First-principles data

Formula, Case, Theory, Remark, top of the valence band relative to that in the wurtzite film after aligning at the anion sites [eV], "Conduction-band edge referenced to that of the wurtzite film, with anion-site alignment [eV]"
"layered hexagonal phase of AlN with an yttrium cation fraction of 8.33%, constrained to stay flat", "clamped to the wurtzite phase's (0001) plane at -3% biaxial strain, one quasi-random Al44Y4N48 cell", HSE06 on r2SCAN+rVV10 geometries, not checked against measurements, 0.41, -1.340
layered hexagonal (held flat) GaN with Mg on 8.33% of the cation sites and Si on 8.33% of the cation sites, "clamped to the wurtzite phase's (0001) plane at 0% biaxial strain, one quasi-random Ga40Mg4Si4N48 cell", HSE06 on r2SCAN+rVV10 geometries, not checked against measurements, 0.26, 0.19
"GaN:Mg,Ti (8.33 and 8.33 cat%, respectively), layered hexagonal structure with the layers fixed flat", "clamped to the wurtzite phase's (0001) plane at 0% biaxial strain, one quasi-random Ga40Mg4Ti4N48 cell", HSE06 on r2SCAN+rVV10 geometries, not checked against measurements, 0.46, 0.37
"AlN:Zn,Ti (16.7 and 16.7 cat%, respectively), layered hexagonal structure with the layers fixed flat", "clamped to the wurtzite phase's (0001) plane at -3% biaxial strain, one quasi-random Al32Zn8Ti8N48 cell", HSE06 on r2SCAN+rVV10 geometries, not checked against measurements, 0.44, 0.09
"AlN:Mg,Hf (16.7 and 16.7 cat%, respectively), layered hexagonal structure with the layers fixed flat", "clamped to the wurtzite phase's (0001) plane at -2% biaxial strain, one quasi-random Al32Mg8Hf8N48 cell", HSE06 on r2SCAN+rVV10 geometries, not checked against measurements, 0.87, -0.48